Simulation summary

Crystal  Space group  Case  Theory  Remark  Lowest optical phonon at the zone centre (negative if imaginary) [cm⁻¹]
InAlN2  R3m, no. 160  -  PBEsol  -  139.3
Ba3P  P63/mcm  at 2 GPa  r²SCAN  -  34.02
silver cobalt oxide  R-3m, no. 166  applied [0001]–[11-20] shear of +4.5%  r²SCAN  -  86.75
ZrSnSe3Te  -  atomically thin sheet, biaxial strain ε_∥ = +3%  PET-OMAD-S (machine-learned potential)  -  39.50
sodium arsenide  Fm-3m, no. 225  uniaxially strained by -1.5% along [110], zero transverse strain  SevenNet-0+D3(BJ) (machine-learned potential)  -  89.45
cubic cadmium selenide  F-43m, no. 216  [001] axis strained uniaxially by -1.5%  PBE  -  155.3
MoNbN2  P4/mmm, no. 123  -  PBEsol  -  -337.9
Ag2CuAl  P4/mmm, no. 123  -  PBEsol  -  96.39
half-Heusler ZrNiGe  -  -  MACE-MPA-0 (machine-learned potential)  -  207.0
rutile-type nickel fluoride  -  -  PBEsol  -  65.93
CoAu2InSb  P3m1  -  SevenNet-l3i5 (machine-learned potential)  -  31.31
Cd2TiSiO6  P4/mmm, no. 123  -  SevenNet-l3i5 (machine-learned potential)  -  -237.1
HfTa  P4/mmm, no. 123  -  MACE-MPA-0 (machine-learned potential)  -  67.45
Ca3TiCAs2  P-6m2, no. 187  -  SevenNet-l3i5 (machine-learned potential)  not the ground state  65.97
TaNbW2  P2/m  -  MACE-MPA-0 (machine-learned potential)  -  126.6
RbK2Mn2F7  I4/mmm, no. 139  +0.5% equibiaxial strain in (001)  PBE  not the ground state  57.91